Calculated properties

Pt3AgB in R-3m by r²SCAN => Pt–B nearest-neighbor distance 2.16 Å, Ag–Ag nearest-neighbor distance 2.81 Å
Co<sub>4</sub>Ba<sub>3</sub>Si<sub>16</sub> in I4/mmm by r²SCAN => Co–Si nearest-neighbor distance 2.29 Å, Si–Si nearest-neighbor distance 2.44 Å, Ba–Si nearest-neighbor distance 3.26 Å